Calculated properties

[r²SCAN] interstitial Y in amorphous Zr2Al2O7, EF at midgap (remark: not checked against measurements; a learned potential made the glass): equilibrium charge state = 3 e
[HSE06 on r²SCAN geometries] amorphous In-Ga-Zn oxide (In:Ga:Zn = 2:1:3), Zn atom (bonded to 4 O; to 5 O without the defect; 2.43 Å from the defect) at interstitial H (charge -1; as a hydroxyl; nearest metals Zn at 2.4 Å, Zn at 2.5 Å, Ga at 2.5 Å, In at 2.8 Å and Ga at 3.0 Å) (remark: such values missed their lab check; a learned potential made the glass; metals trap two of the electrons, and in HSE06 such forms are almost never as stable as charge +1; includes a lasting rearrangement of the glass): zinc-67 quadrupolar coupling C_Q = -14.1 MHz
[DD-r²SCAN + one-dimensional multiphonon theory with HSE06 coupling] cubic yttria (No. 206), point defect O_i, spin-polarized, total moment 1 μB at charge state +1 and 0 μB at charge state 0 (remark: the host also self-traps holes; from an extrapolated curve; near or past the s-wave limit, so it only shows fast capture; such values missed their lab check badly, and real capture can be far faster): hole capture cross section by direct multiphonon emission at 300 K for the defect in charge state 0 = 1.5e-14 cm²
[r²SCAN] amorphous 10:1:1 indium-gallium-zinc oxide, In atom (bonded to 6 O; 3.89 Å from the defect) at an O vacancy holding one H (charge +1; as H on metal; the missing O was bonded to 2 In and 1 Ga; nearest metals Ga at 2.0 Å, In at 2.3 Å, In at 2.7 Å, Zn at 3.7 Å and Ga at 3.8 Å) (remark: such values missed their lab check, which had only other elements; a learned potential made the glass): ¹¹⁵In quadrupole coupling C_Q (eQV_zz/h) = 101 MHz, η (EFG) = 0.20
[PBEsol] rhodium metal (No. 225), randomly distributed substitutional Ru on Rh sites, concentration of 5.8 per 100 host sites: density of states at the Fermi level = 1.2 states/(eV atom)
[PBEsol] diffusion of Mo along the (20-21)[1-210] symmetric tilt GB in hcp Ru (remark: the same calculation in r2SCAN missed its lab check): energy of substitutional Mo relative to the lowest-energy Mo configuration there = 0.00 eV, energy of the Mo_Ru–V_Ru pair relative to the most stable Mo state there = 1.81 eV
[PBEsol on rescaled r²SCAN geometries] iridium (No. 225), brittle cleavage along a (111) sheet of Nb solutes occupying Ir lattice sites, Nb coverage 3.91 atoms nm⁻² or 1 per 4 primitive 1×1 cells, no net cell charge, cleavage through a 2.22 Å interlayer gap (remark: not checked against measurements): change in work of separation per Nb solute atom vs. the undoped crystal, without surface relaxation = 0.37 eV, maximum traction under rigid separation (estimated at the r2SCAN peak-traction opening) = 44.8 GPa, peak traction change Δσ_max/σ_max,0 relative to the pure crystal (estimated at the r²SCAN peak opening) = 0.2 %
[harmonic transition-state theory on RPBE//rev-vdW-DF2] dissociation of SiCl2N(C(CH3)(NCH3))(CH3)* into SiClN(C(CH3)(NCH3))(CH3)* and Cl* on Co/Si-terminated CoSi2(110): lg(k_fwd/s⁻¹) at 200 °C = 11.6, lg(k_fwd/s⁻¹) at 300 °C = 11.8, lg(k_fwd/s⁻¹) at 400 °C = 12.0, log10 of the reverse rate constant in s⁻¹ at 300 °C, per site at unit coverages = 9.7